amorphous InGaZnO₄ with a low mass density of 4.75 g cm⁻³, In atom (with a share of the trapped electrons; neighbours O at 2.06, 2.13 and 2.22 Å; nearest metal Zn at 2.92 Å; 5.11 Å from the defect) at interstitial H (charge -1; as a hydroxyl; nearest metals Zn at 2.3 Å, In at 2.6 Å, In at 2.7 Å, In at 2.8 Å and Ga at 2.9 Å); r2SCAN ΔSCF (remark: not checked against measurements; a learned potential made the glass; metals trap two of the electrons, and in HSE06 such forms are almost never as stable as charge +1; includes a lasting rearrangement of the glass; without the cell's charged background, about 0.2 eV higher per unit of positive charge); core-level In 3d binding-energy shift (relative to its element's mean in the defect-free film) -0.49 eV